Calculated properties

hydroxylated monoclinic ZrO2(-111), with 4.5 bridging OH per nm², F atom (bonded to C; one of 2 alike) of intact adsorbed CHF3, coverage 0.75 per nm² by HSE06 ΔSCF on r2SCAN+rVV10 geometries (remark: not checked against measurements) => chemical shift ΔE<sub>b</sub> of the fluorine 1s binding energy relative to fluorine bonded to carbon in CHF<sub>3</sub> vapour -0.85 eV
bare bixbyite In2O3(111), F atom (bonded to 3 In of the surface) of reacted ClF3 (split into ClF2 (on In and O) and F (on In)), coverage 0.56 per nm² by HSE06 ΔSCF on r2SCAN+rVV10 geometries (remark: not checked against measurements; other products may be lower) => F 1s CLS relative to gas-phase ClF<sub>3</sub> (F bonded to Cl, averaged over 3 atoms) -3.56 eV
Cl-terminated Si(111) (one Cl per top-layer Si atom), F atom (bonded to Si of the surface; F-surface Si 1.57 Å; one of 2 alike) of reacted ClF3 (split into Cl (on Si), 2 × F (on Si) and Cl2FSi (with Cl2Si from the slab, with no bond to the surface)), surface coverage 0.87 nm⁻² by PBEsol ΔSCF on r2SCAN+rVV10 geometries (remark: not checked against measurements; other products may be lower) => F 1s CLS relative to gas-phase ClF<sub>3</sub> (F bonded to Cl, averaged over 3 atoms) -0.64 eV
bare (100) face of MgO, F atom (bonded to Mo; one of 2 alike) of intact adsorbed MoF6, surface coverage 0.71 nm⁻² by PBEsol ΔSCF on r2SCAN+rVV10 geometries (remark: not checked against measurements; a bond of the surface opens; less sure, as electrons probably drifted into a level that the hole pulls down) => chemical shift ΔE<sub>b</sub> of the fluorine 1s binding energy relative to fluorine bonded to molybdenum in MoF<sub>6</sub> vapour -3.94 eV
ZrSiO4 (I41/amd), F on O's site next to Y on Zr's site, charge 0, atom: F with 1 Si at 1.66 Å, 1 Y at 2.33 Å and 1 Zr at 2.49 Å, part of the defect by PBEsol ΔSCF on r2SCAN geometries (remark: such values missed their lab check, which had only other elements) => ΔE<sub>B</sub>(F 1s) relative to F_O (q = +1) -0.29 eV
cubic Sc2O3 (Ia-3), F on O's site next to Zr on Sc's site, charge -2, on the Sc site with 6 O at 2.08 to 2.16 Å, atom: F with 3 Sc at 2.15 to 2.28 Å, 1 Zr at 2.62 Å and 4 O at 2.68 to 2.77 Å, part of the defect by HSE06 ΔSCF on r2SCAN geometries (remark: such values missed their lab check, which had only other elements) => ΔE<sub>B</sub>(F 1s) relative to F_O (q = +1) -1.41 eV
bixbyite O<sub>3</sub>Y<sub>2</sub>, F<sub>O</sub>-N<sub>O</sub> associate, charge 0, atom: F with 4 Y at 2.31 to 2.52 Å, 4 O at 2.88 to 2.99 Å and 1 N at 2.99 Å, part of the defect by PBEsol ΔSCF on r2SCAN geometries (remark: such values missed their lab check, which had only other elements) => ΔE<sub>B</sub>(F 1s) relative to F_O (q = +1) -0.43 eV
2H-MoS<sub>2</sub>, F<sub>S</sub>-P<sub>S</sub> associate, 2H polytype, at the measured lattice, charge 0, atom: F with 3 Mo at 2.20 to 2.23 Å and 1 S at 2.80 Å, part of the defect by PBEsol ΔSCF on r2SCAN geometries (remark: such values missed their lab check, which had only other elements) => ΔE<sub>B</sub>(F 1s) relative to F_S (q = -1) 2.01 eV